Calculated properties

Within DFT (PBEsol), a (100)-oriented BaRuIrAs2 surface [I-4m2] (film 4.1 angstroms in thickness) is found to have a surface energy γ of 1.3 J m-2.